DFT results

We ran HSE06 on RhNi₅Sc₂B₄ in Cmmm, no. 65 (remark: doubtful: the cell and its end members may not have kept one structure) and found that its mixing energy relative to ScRh₃B₂ and ScNi₃B₂ in the P6/mmm structure is -8.818 meV/atom.